[DFT (r2SCAN)] monoclinic LaPt3Si [Pm, No. 6], neutral silicon vacancy defect, cell size N_atoms = 30: mean outward relaxation of the nearest neighbours around the defect = -0.103 Å, maximum host-atom displacement Δr_max = 0.125 Å
[DFT (r2SCAN)] ZrTaIr2Si2 [Pmn21], neutral Ir vacancy (site 2 of 2), 24-atom cell: mean outward relaxation of the nearest neighbours around the defect = -0.097 Å, maximum host-atom displacement Δr_max = 0.154 Å
[DFT-LDA] orthorhombic ordered Sc0.75In0.25N [Pmmm, No. 47], neutral nitrogen vacancy defect (site 2 of 3), cell size N_atoms = 32: mean outward relaxation of the nearest neighbours around the defect = 0.026 Å, maximum host-atom displacement Δr_max = 0.141 Å
[DFT (r2SCAN)] trigonal Sr2H3I [P-3m1, No. 164], neutral iodine vacancy defect, cell size N_atoms = 24: mean outward relaxation of the nearest neighbours around the defect = -0.009 Å, maximum host-atom displacement Δr_max = 0.019 Å
[DFT (PBEsol)] tetragonal MgLa6Al [P4/mmm, No. 123], neutral lanthanum vacancy defect (next to 2 Al, 8 La and 2 Mg), cell size N_atoms = 32: mean outward relaxation of the nearest neighbours around the defect = -0.104 Å, maximum host-atom displacement Δr_max = 0.315 Å
[DFT (PBEsol)] orthorhombic KLaTi2O6 [Amm2, No. 38], neutral potassium vacancy defect, cell size N_atoms = 40: mean outward relaxation of the nearest neighbours around the defect = 0.033 Å, maximum host-atom displacement Δr_max = 0.067 Å
[DFT (PBE)] orthorhombic aluminum antimonide [Cmc21, No. 36], neutral aluminum vacancy defect, 32-atom supercell at -1% (10-10) epitaxial strain: mean outward relaxation of the nearest neighbours around the defect = -0.310 Å, maximum host-atom displacement Δr_max = 0.338 Å
[PBE+D3(BJ)] trigonal WMo3S4Se4 [P3m1, No. 156], neutral selenium vacancy defect (site 1 of 4), cell size N_atoms = 36: mean outward relaxation of the nearest neighbours around the defect = -0.032 Å, maximum host-atom displacement Δr_max = 0.033 Å